Calculated properties

CsRbHfF6 [P3m1], +1% uniaxial strain along [11-20]; DFT-PBE; unit cell dimension a: 6.385 Å; c: 5.058 Å; crystallographic density D_x: 4.718 g cm⁻³; average nearest-neighbor distance ⟨d_NN⟩: 2.252 Å; shortest F nearest-neighbour distance: 2.016 Å; maximum first-shell bond length around fluorine: 2.023 Å
BaO6SrTi2 [Pmm2, orthorhombic], at 3 GPa; DFT-PBE (remark: doubtful); hole effective mass m_h* harmonically averaged over directions: 1.173 m0
AgBiK2Sb2 [P-4m2, tetragonal]; RPBE; enthalpy of formation: -0.29 eV per atom
Ge2Pd6Si [P-6, hexagonal], -3.6% biaxial strain in the (0001) plane; rSCAN; calculated energy band gap: 0.00 eV